Computed values

According to DFT (PBEsol), GaFeU (space group P-62m, no. 189) has an average DOS within approximately ±0.4 eV of the Fermi level of 1.694 states/eV per atom, a spin polarisation in the vicinity of the Fermi level of 17.49 % and a largest local spin magnetic moment μ_spin of 0.524 μ_B.

At the MACE-MPA-0 (machine-learned potential) level, Cu5AuPt6 (space group Immm, no. 71) shows a formation enthalpy of -0.09 eV atom⁻¹.

According to HSE06 hybrid DFT, a Cd-for-Hg substitution in ordered Mg0.5Hg0.25Zn0.25S (space group P3m1, no. 156) (1 of 4 replaced) has a calculated largest spacing between adjacent energy levels near the Fermi level of 2.344 eV and a calculated HOMO-LUMO gap of 2.344 eV.

At the r2SCAN meta-GGA level, Ta substituting for U in UAgCu4 (space group F-43m) (1 in 4) (remark: not the ground state; doubtful: the cells may be in different spin or electronic states, so their differences needn't come from the stated change) shows a substitutional energy of 0.03 eV.

At the Stillinger-Weber (force field) level, Hg2ZnSe2Te (space group P1, no. 1) shows a cell volume per atom of 28.1 Å^3/atom.

According to optB88-vdW, a neutral vacancy on the Ag sublattice in Hg2AgI5 (space group P1, no. 1) (supercell of 32 atoms) has a calculated largest spacing between adjacent energy levels near the Fermi level of 1.717 eV and a calculated HOMO-LUMO gap of 0.000 eV.

According to MS-B86bl, the (110) surface of ordered MgSe0.5Te0.5 (space group I-42d, no. 122) (t_film = 17.5 Å) has a calculated minimum direct band gap of 3.118 eV.

According to HSE06 hybrid DFT, Ba substituting for Sr in SrCaZnP2 (space group Cmc21) (1 in 6) has a calculated largest spacing between adjacent energy levels near the Fermi level of 1.514 eV and a calculated HOMO-LUMO gap of 1.514 eV.